Within DFT (PBEsol), HfZrTiSiO8 (P2, #3) is found to have a crystal density of 5.516 g cm⁻³, a mean distance to the closest neighbouring atom of 1.879 Å, a unit cell dimension a of 5.370 Å, a b of 5.409 Å, a cell length c of 5.563 Å and an angle between the a and c axes of the conventional cell of 118.1 degrees.
The (010) surface of fergusonite YNbO4 (C2/c) (16.4 Å film) was studied in HSE06@PBE, where its electron affinity χ equals 2.89 eV.